Calculated properties

Formula & System & Method & Remark & Result \\
\hline
α-cristobalite SiO$_2$(101) with a single-silanol density of 4.9 nm⁻² & reaction O-SiCl3* + H2O + pyridine → O-SiCl2(OH)* + pyridine·HCl (co-reactant's ligand exchange; following O-H* + SiCl4 → O-SiCl3* + HCl; the grafted Si is bonded to one O of the surface), calculated in a cell of 1.63 square nanometers & HSE06-D3(BJ)//r²SCAN+rVV10 & not checked against measurements & co-adsorption energy of both molecules before reaction (negative if bound) -1.76 eV; reaction energy (from the separated reactants to the separated products) -0.67 eV; reaction energy (from the separated reactants to the separated products, at the best site found) -0.90 eV; reaction energy (from the separated reactants to the adsorbed products, before desorption) -2.18 eV; desorption energy of the gaseous product 1.52 eV \\
a-Si$_3$N$_4$ with 4.3 NH$_2$/nm² and 4.3 NH/nm² & etch step (*N)3Si(NH2) + HF(g) + NH3(g) → (*N)3SiF + NH3(g) + NH3(g) (HF replacing NH2, with NH3 as the proton's relay), initial coordination shell of the reacting Si: 4 N at 1.73, 1.73, 1.79 and 1.79 Å, scissile bond 1.73 Å, supercell area 1.16 nm² & rev-vdW-DF2//r²SCAN+rVV10 & not checked against measurements; a proton is already shared or passed in the adsorbed state; one patch of a glass that a learned potential made; one site of one small amorphous model; the surface is metastable, as it has a lower form & co-adsorption energy of both molecules before reaction (negative if bound) -1.47 eV \\